First-principles data

trigonal ordered PtTe₁.₅S₀.₅ (P3̄m1) / r2SCAN+D3(BJ) / volume 23.7 Å³/atom
tetragonal Cu₂MnSbS₄ (I4̄2m) / MACE-MPA-0 (machine-learned potential) / formation energy -0.31 eV/atom
rhombohedral NaDyS₂ (R3̄m) / LDA+U / volume 21.2 Å³/atom
tetragonal ZnVGe (P4/nmm) / GGA-PBEsol (remark: without LO-TO splitting) / highest zone-center phonon frequency 310 cm-1
tetragonal CuAlSiSe₄ (I4̄) / DD-r2SCANH / calculated band gap 3.39 eV
BaAg2SiSe2Te2 (C2) / PET-OMat-S (machine-learned potential) / volume 30.3 Å³/atom
CsAsN2 (Fd-3m) / HSE / density 5.911 g/cm³ / mean distance to the nearest neighbour 2.153 Å / lattice constant a 8.093 Å / mean distance from the As site to its 4 nearest neighbours 1.752 Å
trigonal GaAlNP (P3m1) / r²SCAN / formation energy -0.51 eV/atom